{"formula": "interstitial C near the interface of nitrided SiO2 on the polar faces of 4H-SiC", "case": "0.6 Å into the amorphous SiO2 from interface 2, the C face, (000-1), of 4H-SiC against nitrided SiO2, bonded to 1 C + 3 Si at charge +2, bonded to 1 C + 2 Si at charge -4", "xc": "TASK", "remark": "one site in one model; one charge is only metastable; includes a wider rearrangement of the stack; its rebonding leaves an atom further out short of a bond; the defect moves or rebonds away from this site; not converged with the cell's size; the same calculation in HSE06 missed its lab check", "thermodynamic charge-state transition energy (-1/-3) measured from the valence band top of 4H-SiC [eV]": 3.09, "thermodynamic charge-state transition energy (-2/-3) measured from the valence band top of 4H-SiC [eV]": 3.13, "thermodynamic charge-state transition energy (-3/-4) measured from the valence band top of 4H-SiC [eV]": 3.93}